crystal; space group; case; theory; remark; result; lab value
ordered Si0.5Sn0.375Ge0.125; Pm-3m; -; PBEsol; -; volume 21 Å³/atom; -
TaSiAs; P4/nmm; (100) surface, 10.4 Å film; r²SCAN; -; "mean distance to the nearest neighbour 2.575 Å; distance between the film's outermost nuclei 8.747 Å; shortest distance between two atoms 2.452 Å"; -
Sn3S4Se2; C2/m; ultrathin sheet, 2 layers thick; vdW-DF-C09; -; calculated smallest direct gap 0.815 eV; -
scheelite SrWO4; I41/a; Mo substituting for W, 1 in 4; r²SCAN; -; "lattice constant a 5.439 Å; lattice constant c 11.95 Å; mean distance from the doped site to its 4 nearest neighbours 1.778 Å; change in volume per atom -0.161 %"; -
MgCd3S3Se; R3m; Va_Cd^{×} defect (next to 1 S and 3 Se), 32-site supercell; PBEsol+D3(BJ); doubtful: the moment doesn't fit the electron count, so bands are partly filled on this k-mesh; "net spin moment of the cell 0.531 μB; largest spin moment on one atom 0.114 μB"; -
MgHgSeTe; R3m; -; PBEsol+D3; -; "calculated widest gap near the Fermi level 0.405 eV; calculated gap between filled and empty levels 0.405 eV"; -
B20 NiSi; P213; (001) surface, 4.5 Å film; PBEsol; -; work function 4.7 eV; NiSi (Pnma): work function 4.84 eV (approximate value)
vacancy-ordered double perovskite cesium tellurium iodide; -; -; LDA; -; volume 42 Å³/atom; -
intermetallic Ti2AgIn; P4mm; -; LDA; -; "lattice constant a 3.283 Å; lattice constant c 6.322 Å; density 7.760 g/cm³; mean distance to the nearest neighbour 2.775 Å; shortest distance between two atoms 2.722 Å"; -
GeSi2; P-3m1; Va_Ge^{×} defect, -1.2% biaxial strain in the (0001) plane (cubic {111}), 54-atom supercell, Ge-rich conditions; PBEsol; -; formation energy 2.0 eV; -
ordered Hg0.5Mg0.5Se; P3m1; -; PBEsol; -; "lattice constant a 4.291 Å; lattice constant c 6.919 Å; density 5.761 g/cm³; mean distance to the nearest neighbour 2.601 Å; mean distance from Se to its 4 nearest neighbours 2.618 Å"; -
BaMn2Sb2 (barium manganese antimonide); I4/mmm; -; LDA; not the ground state; net magnetic moment 1.3 μB/atom; -
NaCl-type indium monotelluride (001) surface; -; t_film = 15.4 Å; PBE; doubtful: it includes the strain energy of another functional's geometry; surface energy 0.1 J/m2; -
ZnCdTeSe; Pmm2; -; PET-MAD-S 1.6 (machine-learned potential); -; volume 29 Å³/atom; -
Hf3CN2 (10-10) surface; P-3m1; t_film = 11.0 Å; PET-OMat-S (machine-learned potential); -; surface energy 2.5 J/m2; -
IrCuAl2; Pmmm; under -3% of biaxial strain in the (100) plane; r²SCAN; -; density of states within about 0.4 eV of the Fermi level 0.279 states/eV per atom; -
cadmium chloride; -; Se_Cl defect in a sheet, site fraction 1/24; r²SCAN; -; "lattice constant a 3.873 Å; height between the outermost atoms 2.917 Å; mean distance from the doped site to its 3 nearest neighbours 2.688 Å; change in area per atom 1.182 %"; -
Hg3SSeBr2; C2; Al substituting for Hg (site 4 of 4), 16.7% Al; LDA; -; "calculated widest gap near the Fermi level 0.832 eV; calculated gap between filled and empty levels 0.000 eV"; -
B2 LiPd (110) surface; -; t_film = 10.4 Å; PBEsol; -; "mean distance to the nearest neighbour 2.516 Å; distance between the film's outermost nuclei 8.828 Å; shortest distance between two atoms 2.466 Å"; -
intermetallic WMo2 (001) surface; Fmmm; t_film = 13.5 Å; PET-OMat-S (machine-learned potential); -; surface energy 2.8 J/m2; -
GeSi2N4; I-42d; neutral Ge-on-Si antisite, 28-atom cell, from the pure elements; PBE+D3(BJ); doubtful: it includes the strain energy of another functional's geometry; formation energy 2.4 eV; -
dinickel boride (101) surface; I4/mcm; t_film = 6.5 Å; PBE; -; surface energy 2.3 J/m2; -
face-centered cubic silver; -; Pd_Ag defect, site fraction 1/27; revPBE; doubtful: the k-mesh, or the interpolation on it, may be too coarse; density of states within about 0.4 eV of the Fermi level 0.331 states/eV per atom; -
V2TaNbO8 (vanadium tantalum niobium oxide); C222; -; AM05; -; largest spin moment on one atom 1.683 μB; -